ordered Zn$_{0.125}$Cd$_{0.125}$Hg$_{0.75}$Te [Pm, #6] by DFT-LDA (remark: doubtful: it includes the strain energy of another functional's geometry) => ΔH$_{mix}$ relative to CdHg$_3$Te$_4$ (Pmn21) and ZnHg$_3$Te$_4$ (Pmn21) 1.974 meV atom⁻¹